DFT results

Formula  Symmetry  Theory  Remark  net magnetic moment μ [Bohr magnetons per atom]  observed
inverse spinel magnesium orthostannate  Imma, orthorhombic  r²SCAN  -  0.00  -
Ba4Nb2O9  P321  r²SCAN  -  0.00  -
Hg2Sn2Sb3As  C2, monoclinic  r²SCAN+rVV10  -  0.00  -
Li2ThPt2  R-3m, rhombohedral  r²SCAN  -  0.00  -
Tm3Pd4Ge4  Immm, orthorhombic  r²SCAN  4f moments left out  0.00  -
Y4IrTe  Pnma, orthorhombic  r²SCAN  the magnetic order is undecided  0.07  -
ZrSnF6  P2/c, monoclinic  PBE0  -  0.00  -
VCr  Pm-3m, cubic  r²SCAN  -  0.35  -
Ti3SnO  Cmcm  r²SCAN  -  0.00  -
hexagonal GST-225  -  r²SCAN+rVV10  -  0.00  -
Cu2Ag7  I4/mmm, tetragonal  r²SCAN  -  0.00  -
LaCd2Al3  P6/mmm, hexagonal  r²SCAN  -  0.00  -
AgCuHgGeSe4  I-4  r²SCAN+rVV10  -  0.00  -
Al2SiTe  C2/m, monoclinic  r²SCAN+rVV10  -  0.00  -
As2SO6  P21212, orthorhombic  HSE06+D3  -  0.00  -
indium disilicate (In2Si2O7)  C2/m, monoclinic  HSE  -  0.00  -
BiSc3(BO3)4  R3, rhombohedral  r²SCAN  -  0.00  -
TbNb2Fe9  R-3m, rhombohedral  r²SCAN  4f moments left out  1.52  -
CdBi2  Pnnm, orthorhombic  r²SCAN  -  0.00  -
BaDy2CoO5  Immm  r²SCAN+U  4f moments left out  0.00  -
V6Si5  Ibam  r²SCAN  -  0.12  -
LiInSnO4  Imma, orthorhombic  HSE  -  0.00  -
PbGe3Te4  R3m, rhombohedral  r²SCAN+rVV10  -  0.00  -
aluminum monosulfide (AlS)  R3m, rhombohedral  r²SCAN+D4  -  0.00  -
BiIn2Te3  Immm, orthorhombic  r²SCAN+rVV10  -  0.00  -
Heusler Cu2MnSn  -  r²SCAN  -  1.03  saturation moment per atom = 1.03 μB (L2_1)
TiRh2  Cmmm  r²SCAN  -  0.00  -
TlPt2Se3  P-3m1  r²SCAN+rVV10  -  0.00  -
Hg2Ge2As3P  C2, monoclinic  r²SCAN+rVV10  -  0.00  -
NbMo3  Fm-3m, cubic  r²SCAN+rVV10  -  0.00  -
Ca3Al2Ge3O12 garnet  -  r²SCANh  -  0.00  -
K2Ga3  I4/mmm, tetragonal  r²SCAN+rVV10  -  0.00  -